TiAgAl6 (P4/mmm) / DFT-PBEsol / minimum optical phonon frequency ω_min at the Γ point (imaginary modes negative) 48.86 cm⁻¹
AgCuIn2Se4 (I-4), applied [001]–[100] shear of +4.5% / PET-OMAD-S (machine-learned potential) / minimum optical phonon frequency ω_min at the Γ point (imaginary modes negative) 36.18 cm⁻¹
MgZr3 (I4/mmm) / HISS / minimum optical phonon frequency ω_min at the Γ point (imaginary modes negative) 75.63 cm⁻¹
Sr3ZnO4 (Cmmm) / rigid-ion Morse (force field) (remark: doubtful: it relaxed to a cell whose proportions differ from the given one's by over 8%) / minimum optical phonon frequency ω_min at the Γ point (imaginary modes negative) -129.9 cm⁻¹
SrMg2H6 (P4/mmm), under 8 GPa pressure / DFT-PBEsol (remark: doubtful: two programs disagree under PBEsol) / minimum optical phonon frequency ω_min at the Γ point (imaginary modes negative) -172.7 cm⁻¹
AuIn3As2Te2 (P-4m2) / DFT-PBEsol / minimum optical phonon frequency ω_min at the Γ point (imaginary modes negative) 19.46 cm⁻¹
InSiTe2S (C2) / r2SCAN+D3(BJ) / minimum optical phonon frequency ω_min at the Γ point (imaginary modes negative) 41.58 cm⁻¹
NbCuIn2 (P4/mmm) / DFT-HSE06 / minimum optical phonon frequency ω_min at the Γ point (imaginary modes negative) 108.2 cm⁻¹
LiAgAl2S4 (I-4) / HSEsol / minimum optical phonon frequency ω_min at the Γ point (imaginary modes negative) 70.26 cm⁻¹
AlPS4 (I-4) / DFT-PBEsol / minimum optical phonon frequency ω_min at the Γ point (imaginary modes negative) 101.0 cm⁻¹ / average high-frequency dielectric constant 5.495 / zero-frequency electronic refractive index (directional average) 2.344 / linear birefringence (e-ray index minus o-ray index) 0.037
Pd5AuCu2 (I4/mmm) / EAM (force field) / minimum optical phonon frequency ω_min at the Γ point (imaginary modes negative) 62.42 cm⁻¹
zircon-type ScVO4 (I41/amd) / DFT-r2SCAN / minimum optical phonon frequency ω_min at the Γ point (imaginary modes negative) 104.1 cm⁻¹
ordered MgTe0.25Se0.75 (Pm-3m), ε_biax = +1% in the (111) plane / DFT-r2SCAN / minimum optical phonon frequency ω_min at the Γ point (imaginary modes negative) 61.39 cm⁻¹
Ti3MoN4 (P-6m2) / DFT-HSE06 / minimum optical phonon frequency ω_min at the Γ point (imaginary modes negative) 238.7 cm⁻¹
VZrCN (I41md) / SevenNet-l3i5 (machine-learned potential) / minimum optical phonon frequency ω_min at the Γ point (imaginary modes negative) -151.2 cm⁻¹
Ca4PNBr2 (P2/m) / DFT-r2SCAN / minimum optical phonon frequency ω_min at the Γ point (imaginary modes negative) 65.55 cm⁻¹ / average high-frequency dielectric constant 4.913 / zero-frequency electronic refractive index (directional average) 2.216
antifluorite Mg2C, ε_biax = +3% in the (001) plane / BLYP / minimum optical phonon frequency ω_min at the Γ point (imaginary modes negative) 319.3 cm⁻¹
Cs2SnHgCl6 (R-3) / DFT-r2SCAN / minimum optical phonon frequency ω_min at the Γ point (imaginary modes negative) 16.15 cm⁻¹ / average high-frequency dielectric constant 5.222 / zero-frequency electronic refractive index (directional average) 2.285
Cs2PdTe2 (Immm) / PET-OMAD-S (machine-learned potential) / minimum optical phonon frequency ω_min at the Γ point (imaginary modes negative) 42.33 cm⁻¹
ordered NiAl0.5Ga0.5 (P4/mmm) / DFT-r2SCAN / minimum optical phonon frequency ω_min at the Γ point (imaginary modes negative) 120.4 cm⁻¹
WRu3Al2 (P4/mmm), +2% biaxial strain in the (100) plane, other dimensions held / DFT-r2SCAN / minimum optical phonon frequency ω_min at the Γ point (imaginary modes negative) 100.1 cm⁻¹
NbZr3Ga2 (Fmm2) / DFT-PBEsol / minimum optical phonon frequency ω_min at the Γ point (imaginary modes negative) 82.63 cm⁻¹ / electron-phonon mass enhancement parameter λ 0.464 / electron mean free path λ (300 K) 3.694 nm
BaSn2F6 (Immm) / DFT-r2SCAN / minimum optical phonon frequency ω_min at the Γ point (imaginary modes negative) -107.5 cm⁻¹ / average high-frequency dielectric constant 3.107 / zero-frequency electronic refractive index (directional average) 1.763
Bi2H2ClI3 (P3m1) / DFT (LDA) / minimum optical phonon frequency ω_min at the Γ point (imaginary modes negative) -243.5 cm⁻¹
Ca2Rh3Ni (R-3m), uniaxial [1-100] strain of -2% / PET-OMat-S (machine-learned potential) / minimum optical phonon frequency ω_min at the Γ point (imaginary modes negative) 98.27 cm⁻¹
Ga8P5Sb3 (Pm) / DFT-r2SCAN / minimum optical phonon frequency ω_min at the Γ point (imaginary modes negative) 37.07 cm⁻¹
NaCaLuH6 (P-6), at 2.5 GPa / DFT-r2SCAN / minimum optical phonon frequency ω_min at the Γ point (imaginary modes negative) 59.12 cm⁻¹
FePt2 (Immm) / DFT-r2SCAN / minimum optical phonon frequency ω_min at the Γ point (imaginary modes negative) 92.84 cm⁻¹
L12 Pt3Mg / PET-MAD-S 1.6 (machine-learned potential) / minimum optical phonon frequency ω_min at the Γ point (imaginary modes negative) 113.4 cm⁻¹
BiGaS3 (P21/m) / MACE-MPA-0 (machine-learned potential) / minimum optical phonon frequency ω_min at the Γ point (imaginary modes negative) 37.35 cm⁻¹
ordered AlAs0.6Sb0.4 (R3m), fixed Ga5As3Sb2 cell / DFT-r2SCAN / minimum optical phonon frequency ω_min at the Γ point (imaginary modes negative) 43.43 cm⁻¹
PbZn2Te3 (Imm2) / DFT-PBEsol / minimum optical phonon frequency ω_min at the Γ point (imaginary modes negative) 23.81 cm⁻¹ / average high-frequency dielectric constant 9.926 / zero-frequency electronic refractive index (directional average) 3.151